First-principles data

- tetragonal YPt₂Zn (P4/mmm), neutral vacant Pt site, 32-atom cell: PBEsol density of states within about 0.4 eV of the Fermi energy 0.288 states/eV per atom
- hexagonal Ag₅Cu₂Al₇ (P-6m2): LDA (remark: doubtful: the cell isn't fully relaxed) density of states within about 0.4 eV of the Fermi energy 0.388 states/eV per atom
- Ir3Co5Ni2 (P3m1): r2SCAN density of states within about 0.4 eV of the Fermi energy 0.995 states/eV per atom, near-EF spin polarization -39.40 %, largest atomic spin magnetic moment 2.000 μ_B
- rhombohedral Sc₂SbS (R3m), neutral vacant Sc site (site 2 of 2), 28-atom cell: HSEsol density of states within about 0.4 eV of the Fermi energy 0.439 states/eV per atom
- tetragonal YMnRuC₂ (I-4m2), substitutional Mo on the Ru site, 1 in 5: SOGGA density of states within about 0.4 eV of the Fermi energy 0.643 states/eV per atom, near-EF spin polarization -11.21 %, net spin magnetization integrated over the cell 4.135 μ_B, largest atomic spin magnetic moment 0.974 μ_B
- D022 Pd₃In, substitutional Ag on the In site, 1 in 8: HISS density of states within about 0.4 eV of the Fermi energy 0.278 states/eV per atom
- cubic Cr₂₃C₆ (Fm-3m), substitutional Lu on the Cr site (3-fold site), 1 in 23: r2SCAN density of states within about 0.4 eV of the Fermi energy 0.753 states/eV per atom
- hexagonal Ta₂WMoSe₈ (P-6m2), substitutional Cl on the Se site (site 2 of 4), 1 in 32: HSE06+D3(BJ) (remark: doubtful: the cell isn't fully relaxed) density of states within about 0.4 eV of the Fermi energy 0.282 states/eV per atom